Task: estimate the r2SCAN result for the (100) surface plane of tetragonal Ag3 In1 in I4/mmm (slab thickness = 6.2 Å).
Answer: E_vac − EF 4.20 eV

Task: estimate the r2SCAN result for a Ga_{Si} center (next to 1 Hf, 3 Ni, 1 Si and 4 Zr) in monoclinic Hf2 Ni2 Si3 Zr1 in C2/m (8.33% Ga substitution).
Answer: length of lattice vector a 9.815 angstrom, length of lattice vector b 3.852 angstrom, c-axis lattice parameter 12.96 angstrom, average distance from the dopant site to its 9 nearest neighbors 2.660 angstrom and relative change in volume per atom 0.610 %

Q: What does r2SCAN+D3(BJ) give for a Bi_{Mg} center in cubic magnesium hexafluorotitanate (MgTiF6) in Fm-3m (1-in-4 replacement)?
A: The total spin moment ms of the cell is 1 Bohr magnetons and the max. atomic spin moment ms is 0.268 Bohr magnetons.

Task: estimate the r2SCAN+D3(BJ) result for Sr2Zn3O5 in Immm.
Answer: formation energy per atom -2.14 eV atom⁻¹